An O atom (in H2HfO2; bonded to H and Hf, and to Hf of the surface) of the adsorbed product of the step O-H* + O-Hf(OH)3* → (O)2Hf(OH)2* + H2O (earlier: HfCl4 binds at O-H and loses Cl as HCl, then H2O replaces the grafted group's Cl with OH, releasing HCl (three times)) on monoclinic HfO2(-111) hydroxylated to 2.3 bridged and 2.3 terminal OH groups/nm² (adsorbed at an areal density of 0.76/nm²) was studied in HSE06 ΔSCF on r²SCAN+rVV10 geometries (remark: not checked against measurements; the product may have lower forms), where its shift in O 1s core ionisation energy relative to oxygen attached to 2 H in H2O gas equals -2.53 eV.
The mean line of the regular O atoms 3 to 5.5 Å from the metal in the amorphous SiO2 in a stack of a-HfO2 and a-SiO2 between two TiN(001) electrodes (+1.7 O/nm²) was studied in PBEsol ΔSCF on r²SCAN geometries (remark: one small model of the interface; the shift's zero is unsure by a few tenths of an eV; includes this model's interface dipole), where its O 1s core-level shift with respect to the mean binding energy in a-HfO2 3–5.5 Å from the metal equals 1.25 eV.
Substitutional nitrogen on the oxygen site complexed with substitutional tungsten on the indium site in IGZO (InGaZnO4) (P2/m, monoclinic) (Ga and Zn ordered in rows, charge +2, on the In site with 6 O at 2.17 to 2.23 Å and the O site with 1 Ga at 1.94 Å and 3 In at 2.21 to 2.23 Å, atom: O with 1 W at 1.96 Å, 1 Zn at 2.09 Å and 2 In at 2.27 to 2.31 Å, 2.0 Å from the defect) was studied in HSE06 ΔSCF on r²SCAN geometries (remark: such values missed their lab check), where its O 1s core-level shift relative to the same site in the perfect crystal equals 1.27 eV and its O 1s core-level binding energy shift relative to the average over O sites in the perfect crystal equals 1.03 eV.
Within r²SCAN ΔSCF, a hydroxyl's O at interstitial H (charge -1; with two electrons trapped on metals) in amorphous phase of In-Ga-Zn-O with 2:2:1 cation stoichiometry (remark: a learned potential made the glass; without the cell's charged background, about 0.2 eV higher per unit of positive charge; some sites may ionize in a larger cell; some sites aren't minima in HSE06; some sites include a lasting rearrangement of the glass; most sites are probably less stable than at charge +1) is found to have a site-averaged O 1s CLS (32 sites, site BE minus mean O BE in the defect-free film) of 0.99 eV, an O 1s core-level shift (CLS) from the mean O 1s BE of the defect-free film, minimum across 32 sites of 0.08 eV, an O 1s core-level binding energy shift relative to the O average in the defect-free film (maximum over 32 sites) of 2.15 eV, an average O 1s binding energy shift of the 4 O atoms coordinated by 2 In, with respect to the O average in the defect-free film of 0.46 eV, a site-averaged oxygen 1s core-electron binding energy shift (ΔCEBE) for the 4 sites bonded to 2 indium and 1 gallium atoms, relative to the oxygen mean in the defect-free film of 1.30 eV and a site-averaged oxygen 1s core-electron binding energy shift (ΔCEBE) for the 5 sites bonded to 2 indium and 1 zinc atoms, relative to the oxygen mean in the defect-free film of 1.01 eV.